Simulation summary

## a-In-Ga-O (cation ratio In:Ga = 1:2), O atom (bonded to 2 In and 2 Ga; 2.78 Å from the defect) at an O vacancy holding two H (charge +2; as one H on metal and a hydroxyl; the missing O was bonded to 3 Ga; nearest metals Ga at 2.0 Å, Ga at 2.1 Å, Ga at 2.3 Å, Ga at 2.8 Å and Ga at 3.1 Å)
r²SCAN results
remark: not checked against measurements; a learned potential made the glass; without the cell's charged background, about 0.2 eV higher per unit of positive charge; with the core hole its sign may differ
initial-state oxygen 1s core-electron binding energy minus its mean value in the film without defects: 0.58 eV
change in the atom's initial-state O 1s binding energy on introducing the defect: 0.34 eV

## amorphous LaAlO3, reaction Al-O + CH3OH → Al-OCH3 + H-O of one molecule with one Al-O bond, at one 1.72 Å bond picked as typical, with the attacked Al bonded to 4 O, and the leaving O to 1 Al and 2 La at angles of 127° and 127° to the bond
r2SCAN+rVV10 results
remark: this method missed its lab check on reaction energies; a learned potential made the glass; other bonds change too; the search is unsure in glasses with a metal; the molecule splits at another bond first; the attacked bond doesn't fully break
ΔE_r with respect to the isolated gas molecule and the empty glass host (exothermic if < 0): 1.98 eV

## (111)-oriented CoSi2 with a bare surface ending in the atomic planes Si, Co, Si, surface Co atom (bonded to 7 Si, and to In of the adsorbate; 0.6 Å below the adsorbate-free surface's top heavy atom; one of 3 alike) beside reacted InMe3 (split into CH3In (on Co and Si), CH3 (on Co and Si) and CH3 (on Si)), adsorbed at an areal density of 0.91/nm²
PBEsol ΔSCF on r2SCAN+rVV10 geometries results
remark: its lab check passed, but had no case like this; its calibration, in a metal, may not carry over; other products may be lower
E_B(Co 2p3/2) (E_F = 0, calibrated to one experimental line): 778.38 eV

## zinc-blende InP (F-43m, No. 216), vacancy–Mg complex (V(P)–Mg(In)), charge +1, spin 1/2, about C3v symmetry, nucleus: P with 4 In at 2.52 to 2.59 Å, 2.52 Å from the atom with the most spin, mean of 6 alike
PBEsol on HSE06 geometries results
remark: this charge is never the stable one; the isotropic part lacks core polarization; in a test radical the isotropic part was over 25% off the all-electron value
³¹P Fermi contact hyperfine constant: 9.66 MHz
anisotropic part of the ³¹P hyperfine tensor, (A∥ − a_iso)/2: 5.15 MHz

## the reaction AlH3(N(CH3)3)* → AlH3* + N(CH3)3* on Al-terminated Al3Ta(110) precovered with 15.1 F per nm², 1.4 nm² cell
RPBE//rev-vdW-DF2 results
remark: the surface itself rearranges; the layer rearranges into a lower form than its reference; an adsorbed state may be short-lived; the layer has a lower arrangement that the search missed; counts from the reactant's rearranged layer; the top may be too high, as its layer is in a higher form than the reactant's; the search may have missed a lower arrangement of the layer; may include a further rebuilding of the surface; only an estimate, as no saddle converged
E_a from the adsorbed reactant: 0.32 eV

## reaction Ru(C2H5)Cp(CO)2* → Ru(C2H5)(CO)2* + (Cp)* on Ru(0001) precovered with 1.3 (Cp) per nm², lateral cell area: 1.59 nm²
harmonic transition-state theory on optB88-vdW//rev-vdW-DF2 results
remark: the same calculation in rev-vdW-DF2 missed its lab check on clean surfaces' barriers; no saddle, and the path may rise further; may be too fast, as any rise to the separated fragments isn't counted
log10 k_f(200 °C) in s⁻¹: 11.0
log10 k_f(300 °C) in s⁻¹: 11.3
log10 k_f(400 °C) in s⁻¹: 11.5
log10(reaction probability per collision from the gas) at 300 °C, site blocking by the layer ignored: 0.0

## α-Al2O3 (0001) (hydroxylated, bridging OH: 15.3 nm⁻²), C atom (in C4H10AlO; bonded to 3 H and C; one of 2 alike) of the adsorbed product of the step O-H* + AlMe2(OiPr) → O-AlMe(OiPr)* + CH4, adsorbed at an areal density of 0.73/nm²
HSE06 ΔSCF on r2SCAN+rVV10 geometries results
remark: not checked against measurements; the product may have lower forms
carbon 1s core-electron binding energy shift (ΔCEBE) relative to C bonded to 3 H and one C in gaseous (CH3)2AlOCH(CH3)2: -1.46 eV

## O substituting for N at the (10-11) twin boundary in WC-type TaN, substituting on the most open N site, one solute atom per 0.90 nm²
r²SCAN results
remark: not checked against measurements
E_seg relative to a substitutional site in bulk TaN (negative if bound): -0.43 eV

## HCHO adsorbed on ethylbenzene-precovered Mo(110) (1.7 PhEt/nm²), 1.75 nm² cell, PhEt: ethylbenzene
r2SCAN+rVV10//rev-vdW-DF2 results
remark: the same calculation in rev-vdW-DF2 missed its lab check on clean surfaces; the search may have missed a lower arrangement of the layer
adsorption energy E_ads (negative = bound): -2.66 eV

## Si-Si bond-breaking attack of OH⁻(aq) on the Si(SiH3)2(OH)-SiH3 cluster model of silicon, 4 additional explicit water molecules, 1 M etchant, associative mechanism
LC-ωPBE-D3(BJ)/SMD//B3LYP-D4 results
remark: this method missed its lab check; the change with temperature is unreliable
base-10 logarithm of the per-bond Eyring rate in s⁻¹ at 80 °C and an etchant concentration of 1 mol L⁻¹: 4.6

## a-In-Ga-O (cation ratio In:Ga = 1:1), O atom (bonded to 2 In and 2 Ga; 2.81 Å from the defect) at interstitial H (charge -1; as H on metal; nearest metals Ga at 1.5 Å, Ga at 1.7 Å, Ga at 2.9 Å, In at 3.0 Å and In at 3.3 Å)
LAK on r2SCAN geometries results
remark: such values missed their lab check; a learned potential made the glass; usually not the lowest form at this charge
¹⁷O QCC (C_Q): 2.42 MHz

## a-Ga-Zn-O (cation ratio Ga:Zn = 1:1), Zn atom (bonded to 4 O at 1.94 to 2.03 Å), undefected host, quenched structure no. 5
r2SCAN with semicore states results
remark: such values missed their lab check; a learned potential made the glass; the sign means little, as η is near 1
⁶⁷Zn C_Q: -17.4 MHz

## HfSiO4 (I41/amd), Ge on Hf's site, net spin 1 μB at charge +1 and 0 μB at charge 0
DD-r2SCAN results
remark: the carrier moves to other atoms on the way, and a lower barrier may exist; such barriers missed their lab check, and real ones can be far lower
classical activation energy for hole capture at charge 0, from the CC diagram: 0.01 eV
Marcus barrier for valence-band hole capture by the 0 charge state: 0.00 eV

## bare W(110), band of the rock of CH3 bonded to N (the 3rd highest in wavenumber of 3 such; one mode per cell) at the reacting site after the step SiMe3(NMe2) → SiMe3* + NMe2*, 1.1 nm² cell
r2SCAN+rVV10 results
remark: not checked against measurements; the product may have lower forms
I_IR per cell (E ⊥ surface): 0.0 km/mol

## amorphous 2:3:1 indium-gallium-zinc oxide, O atom (bonded to 2 In and 2 Zn; to 2 In and 1 Zn without the defect; 3.50 Å from the defect) at interstitial H (charge -1; as a hydroxyl; nearest metals Zn at 2.3 Å, Zn at 2.4 Å, In at 2.6 Å, Ga at 2.6 Å and Ga at 2.7 Å)
HSE06 on r2SCAN geometries results
remark: such values missed their lab check; a learned potential made the glass; metals trap two of the electrons, and in HSE06 such forms are almost never as stable as charge +1; includes a lasting rearrangement of the glass
¹⁷O QCC (C_Q): 2.47 MHz

## GaEt3 adsorbed on bare Cu2O(111), molecular adsorption, coverage 0.81 nm⁻²
r2SCAN+rVV10 results
remark: partly dissociated, with a bond stretched by over 18%; at best metastable, as a reacted form is lower in r2SCAN+rVV10
substrate deformation energy E_def,sub: 0.73 eV
adsorbate strain energy (distortion/interaction analysis): 1.75 eV
ΔE_int of the deformed adsorbate and slab: -4.52 eV
ΔE_c,nl on adsorption (nonlocal dispersion term): -0.69 eV

## diamond(100)-(2×1), with one H on each dimer atom, after replacing 4.0 H per nm² by Cl, reaction H(surface) + HCl(g) → Cl(surface) + H2(g), 1.01 nm² cell
RPBE//r2SCAN+rVV10 results
remark: r2SCAN+rVV10 missed its lab check on metals
ΔE_r averaged over coverage from 0 to this value: 0.98 eV
mean differential reaction energy over the coverage step from 1.0 per nm² to this coverage: 0.99 eV

## gas-phase dissociative ionization e⁻ + Mo(NMe2) → Mo + NMe2⁺ (rearranged) + 2 e⁻
CCSD(T)//ωB97X-D3(BJ) results
remark: not checked against measurements
0 K thermochemical threshold energy: 7.97 eV

## adsorbate-free Ag (111) facet, C atom (in C2H5; bonded to 2 H and C, and to Ag of the surface) of the adsorbed product of the step ZnEt2 → ZnEt* + Et*, adsorbed at an areal density of 0.87/nm²
r2SCAN ΔSCF on r2SCAN+rVV10 geometries results
remark: not checked against measurements; the product may have lower forms
C 1s CLS (reference: C bonded to 3 H and C in gas-phase Et2Zn, work function φ of the adsorbate-free surface added): -3.22 eV
initial-state part of the C 1s shift (relative to C bonded to 3 H and C in gaseous ZnEt2, after adding the adsorbate-free surface's work function): 0.70 eV
final-state (screening) part of the C 1s shift (relative to C bonded to 3 H and C in gaseous ZnEt2, after adding the adsorbate-free surface's work function): -3.92 eV

## TiC (Fm-3m, No. 225), Cd diffusing by the vacancy mechanism, substitutional on the C site, paired with V_C
PBEsol on r2SCAN geometries results
remark: the same calculation in r2SCAN missed its lab check
E_a for diffusion at constant c_v: 2.97 eV

## adsorbate-free Rh (111) facet, C atom (bonded to 3 H and Pt, and to Rh of the surface) of intact adsorbed Pt(MeCp)Me3, adsorbed at an areal density of 1.01/nm²
RPBE ΔSCF on r2SCAN+rVV10 geometries results
remark: its lab check passed, but had no case like this; partly dissociated, with a bond stretched by over 18%
E_B(C 1s) (E_F = 0, calibrated to one experimental line): 283.40 eV

## amorphous In-Zn oxide (In:Zn = 2:1), O atom (neighbours Zn at 2.09 Å (which has 4 O), In at 2.10 Å (3 O), In at 2.17 Å (6 O), In at 2.27 Å (6 O); 3.16 Å from the defect) at an O vacancy holding one H (charge 0; as H on metal; the missing O was bonded to 3 In; nearest metals In at 1.8 Å, In at 2.3 Å, In at 2.3 Å, Zn at 3.1 Å and In at 3.5 Å)
r²SCAN results
remark: a learned potential made the glass; it may ionize in a larger cell; this form is never the stable one in HSE06
s-orbital spin population in the atom's PAW sphere: 0.003 electrons
p component of the local spin magnetization in the PAW sphere: 0.041 electrons

## a-HfO2 (6.7 OH/nm²), Br atom (bonded to Si; accepting an H bond from O; one of 3 alike) of intact adsorbed SiBr4, adsorbed at an areal density of 0.84/nm²
HSE06 ΔSCF on r2SCAN+rVV10 geometries results
remark: not checked against measurements; one small patch, and a learned potential made the glass; at best metastable, as a reacted form is lower
chemical shift ΔE_b of the bromine 3d5/2 binding energy relative to bromine bonded to silicon in SiBr4 vapour: -3.53 eV

## Ge vacancy with added 3 H near the interface of pseudomorphic Si0.5Ge0.5 on Si(001), 3.5 Å deep in Si0.5Ge0.5, measured from interface 1
HISS results
remark: one site in one model; one charge is only metastable; the same calculation in HSE06 missed its lab check
Fermi level position above the Si0.5Ge0.5 VBM where the stable charge state changes between +1 and 0: -0.08 eV